Calculated properties

Calculations on BiCaIO2 (Cmmm) with r2SCAN+rVV10 yield a ρ of 6.39 g/cc, a decomposition energy (negative if stable) of -69 meV atom⁻¹ and a cohesive energy of the solid of 4.42 eV atom⁻¹. With r2SCAN+rVV10, we obtain for Na5Cu3Au2O10 (C2/m) a magnetic moment per atom of 0.00 μB per atom. With PBE, we obtain for NaAlTe2 (sodium aluminum telluride) (Pna21) a cell volume per atom of 35.4 Å³ per atom. Calculations on PdGeF8 (C2/c) with PBE yield a ρ of 4.00 g/cc, a decomposition energy (negative if stable) of 36 meV atom⁻¹ and a cohesive energy of the solid of 3.40 eV atom⁻¹.